monoclinic gallium(III) oxide, carbon-zinc pair (C_O–Zn_Ga), charge +3, at a 4-fold site of Ga and a 3-fold site of O, C1 symmetry, local vibrational mode: the highest of 3, mainly a stretch of O-C
functional: HSE06 at r²SCAN's lattice
remark: its lab check passed, but had no case like this
harmonic wavenumber: 1542 cm-1

OH/H-terminated Ge(100)-(2×1) (one of each per dimer, all OH on the same side of the dimer row), band of the rock of CH3 bonded to N (the 3rd highest in wavenumber of 3 such; 6 modes per cell) at the reacting site after the step O-H* + Hf(NMe2)4 → O-Hf(NMe2)3* + HNMe2, in-plane cell area of 1.3 nm²
functional: r²SCAN+rVV10
remark: the product may have lower forms
mean harmonic wavenumber weighted by IR intensity: 1081 cm-1
harmonic frequency with H replaced by D: 836 cm-1

amorphous SiO₂ with a surface OH density of 4.1 nm⁻², band of the skeletal bend at Si bonded to C and three O (the higher in wavenumber of 2 such; one mode per cell) at the reacting site after the step O-H* + SiPh(OMe)3 → O-SiPh(OMe)2* + MeOH, in-plane cell area of 1.5 nm²
functional: rev-vdW-DF2
remark: such values missed their lab check in r2SCAN+rVV10; one small patch, and a learned potential made the glass; the product may have lower forms; less sure, as it couples to atoms that were held
harmonic wavenumber: 746 cm-1

AlN(101̄0) passivated with one NH₂ group on every outermost Al and one H atom on every outermost N, band of the N-H stretch of weakly hydrogen-bonded NH bonded to three Al (one mode per cell) at the reacting site after the step N-H* + HfCl4 → N-HfCl3* + HCl, in-plane cell area of 0.9 nm²
functional: DFT-PBEsol
remark: the product may have lower forms
harmonic wavenumber: 3206 cm-1

diamond cubic silicon (No. 227), iron-hydrogen pair (Feᵢ–Hᵢ), charge +2, Cs symmetry, local vibrational mode: the only one found about its light atoms, an asymmetric Si-H-Si stretch
functional: HSE06 at r²SCAN's lattice
remark: further local modes may be missing; rough, as the stretch pulls hard on its neighbours
harmonic vibrational frequency (64-site supercell, single k-point): 2067 cm-1

bixbyite In2O3 (Ia-3), N on O's site next to interstitial H, charge 0, C1 symmetry, local vibrational mode: the 3rd highest of 4, a bend or wag of H across its bond to N
functional: RPBE at r²SCAN's lattice
harmonic wavenumber: 779 cm-1

alpha-aluminum oxide, hydrogen at an interstitial site, charge +1, C1 symmetry, local vibrational mode: the highest of 3, mainly a stretch of O-H
functional: DFT (r2SCAN)
remark: rough, as the stretch pulls hard on its neighbours
harmonic wavenumber: 3131 cm-1
harmonic frequency with the defect's H replaced by D: 2280 cm-1
harmonic vibrational frequency with ¹⁸O substituted for ¹⁶O at an O site 1.00 Å from the defect H atom: 3121 cm-1

monoclinic HfO2 (P21/c), C on O's site, charge +4, at a 3-fold site of O, C1 symmetry, local vibrational mode: the highest of 3, mainly a stretch of O-C
functional: DFT (r2SCAN)
remark: its lab check passed, but had no case like this
harmonic wavenumber: 1311 cm-1
harmonic vibrational wavenumber after ¹²C → ¹³C isotopic substitution of the defect's C: 1280 cm-1
harmonic vibrational frequency with ¹⁸O substituted for ¹⁶O at an O site 1.30 Å from the defect C atom: 1287 cm-1

zinc-blende SiGe (No. 216), boron-hydrogen pair (B_Ge–Hᵢ), an ordered alloy, charge 0, C3v symmetry, local vibrational mode: the highest of 6, an asymmetric B-H-Si stretch
functional: PBEsol at r²SCAN's lattice
remark: rough, as the stretch pulls hard on its neighbours
harmonic vibrational frequency (64-site supercell, single k-point): 1887 cm-1

β-Si₃N₄(0001) with NH₂ and NH coverages of 6.0 and 6.0 nm⁻², band of the rock of NH2 bonded to Si (the 2nd highest in wavenumber of 3 such; one mode per cell) at the reacting site after the step N-H* + Hf(NMe2)4 → N-Hf(NMe2)3* + HNMe2, in-plane cell area of 1.5 nm²
functional: rev-vdW-DF2
remark: such values missed their lab check in r2SCAN+rVV10; the product may have lower forms; less sure, as it couples to atoms that were held
harmonic wavenumber: 838 cm-1

hexagonal lanthana (No. 164), zirconium-oxygen pair (Zr_La–Oᵢ), charge -1, C3 but nearly C3v symmetry, local vibrational mode: the 2nd highest of 2, mostly of atoms other than the defect's O
functional: DFT (r2SCAN)
remark: its lab check passed, but had no case like this
harmonic wavenumber: 616 cm-1

periclase (magnesium oxide), boron-boron pair (B_Mg–B_Mg), charge 0, C2 symmetry, local vibrational mode: the highest of 6, shared by the defect's B and B
functional: HSE06 at r²SCAN's lattice
remark: its lab check passed, but had no case like this; the structure may be metastable in r2SCAN
harmonic wavenumber: 1348 cm-1

gaseous RhClBr, name: bromochlororhodium
functional: ωB97X-D3(BJ)
harmonic frequency ω_1 (of 4 modes, lowest first): 58 cm-1
harmonic frequency ω_2 (of 4 modes, lowest first): 59 cm-1
harmonic frequency ω_3 (of 4 modes, lowest first): 264 cm-1
harmonic frequency ω_4 (of 4 modes, lowest first): 408 cm-1

gaseous YOF⁺, doublet, cation of: fluorooxoyttrium
functional: ωB97X-D3(BJ)
harmonic frequency ω_1 (of 3 modes, lowest first): 133 cm-1
harmonic frequency ω_2 (of 3 modes, lowest first): 643 cm-1
harmonic frequency ω_3 (of 3 modes, lowest first): 682 cm-1

2H-molybdenum disulphide (No. 194), nitrogen-niobium pair (N_S–Nb_Mo), 2H polytype, at the measured lattice, charge 0, Cs symmetry, local vibrational mode: the highest of 4
functional: RPBE
harmonic wavenumber: 591 cm-1

clean AlAs(110), band of the skeletal bend at C bonded to As and three C (mixed with the bend of AsH bonded to Al and C; bend of AsH bonded to three Al; the 2nd highest in wavenumber of 3 such; one mode per cell) at the reacting site after the step AsH2C(CH3)3(g) → AsHC(CH3)3* + H* (at two bonded surface atoms (bare Al and bare As)), in-plane cell area of 1.4 nm²
functional: r²SCAN+rVV10
remark: the product may have lower forms
harmonic wavenumber: 524 cm-1
harmonic frequency with H replaced by D: 451 cm-1